Computed values

[PBE] trigonal Ga2O3 in P-3m1, #164: calculated density = 5.301 g/cm³, mean nearest-neighbour distance = 1.969 angstrom, lattice parameter a = 3.031 angstrom, unit-cell edge length c = 7.383 angstrom, average nearest-neighbor distance at the 7-coordinate Ga site = 2.212 angstrom [observed: Ga2O3 (α, corundum, R-3c): density = 6.4666 g/cm³]
[PBEsol] monoclinic ordered Sn0.25Ge0.125Si0.625 in Pm, #6, biaxially strained by +4.5% in the (100) plane: strain energy Es = 41.81 meV atom⁻¹, mean biaxial stress (tension positive) = 5.739 GPa
[PBEsol] YNi2Si2 in I4/mmm, +1.6% uniaxial strain along [100], other dimensions held: mean nearest-neighbour distance = 2.437 angstrom, minimum distance from Y to its nearest neighbors = 3.050 angstrom, longest Y bond length in the first coordination shell = 3.103 angstrom
[PBE+D3(BJ)] trigonal TaNBr in P-3m1, #164: lattice parameter a = 3.207 angstrom, unit-cell edge length c = 23.36 angstrom, calculated density = 8.774 g/cm³, mean nearest-neighbour distance = 2.333 angstrom, minimum distance from Br to its nearest neighbors = 2.672 angstrom, longest Br bond length in the first coordination shell = 3.207 angstrom
[PBE] Zr2SnPtS8 in C2/m, +1.2% biaxial strain in the (100) plane (remark: doubtful): direction-averaged hole mass mh (harmonic mean) = 0.750 m_0
[SevenNet-0 (machine-learned potential)] tetragonal Pt4Ru in I4/mmm, #139, biaxially strained by +0.75% in the (001) plane: strain energy Es = 0.979 meV atom⁻¹, mean biaxial stress (tension positive) = 1.334 GPa
[MACE-MPA-0 (machine-learned potential)] rhombohedral RuCo3GeSi3 in R3, #146: formation energy per atom = -0.51 eV atom⁻¹
[PET-OMAD-S (machine-learned potential)] tetragonal ordered Mg0.5Zn0.5O in P-4m2, #115: incompressibility = 129 GPa
[PBEsol] tetragonal Ga5In2N7 in I-4m2, #119, biaxially strained by -1.6% in the (001) plane: lattice parameter a = 3.215 angstrom, unit-cell edge length c = 33.24 angstrom, calculated density = 6.539 g/cm³, mean nearest-neighbour distance = 1.975 angstrom, minimum distance from Ga to its nearest neighbors = 1.946 angstrom, longest Ga bond length in the first coordination shell = 1.955 angstrom
[PET-MAD-S 1.6 (machine-learned potential)] orthorhombic TiSnBa2O6 in Amm2, #38, biaxially strained by +0.5% in the (001) plane: strain energy Es = 0.671 meV atom⁻¹, mean biaxial stress (tension positive) = 1.572 GPa
[PBEsol] tetragonal PbZr2SiO8 in I-4m2, #119: volume = 12.4 Å^3/atom
[PBE] rhombohedral ordered Sc0.5Ga0.5N in R-3m, #166 (remark: without LO-TO splitting): highest optical phonon frequency at Γ = 620 1/cm